First-principles data

RuPt2 [I4/mmm, No. 139]
functional: r2SCAN meta-GGA
average interband dielectric loss factor ε″ over the 800–2500 nm band: 88

Pd6Zn2As [P42/mnm, No. 136]
functional: r2SCAN meta-GGA
average interband dielectric loss factor ε″ over the 800–2500 nm band: 37